- SrPt3Au2 (P6/mmm): r2SCAN C11 219 GPa, C12 102 GPa, C13 101 GPa, C33 288 GPa, C44 49.0 GPa
- SrNiGeSi2 (I4mm): r2SCAN DOS at the Fermi level 0.32 per eV per atom